{"compound": "titanium nitride", "space_group": "Fm-3m, #225", "system": "decohesion at a (100) layer of phosphorus atoms substituting for nitrogen, areal density of P 2.79 per nm² (1 every 4 planar primitive cells), neutral cell, cleaved between layers 2.12 Å apart with Ti and N outermost on each face, P on the surface after separation and relaxation", "method": "r2SCAN", "electron work function (of the face with P) [eV]": 4.10}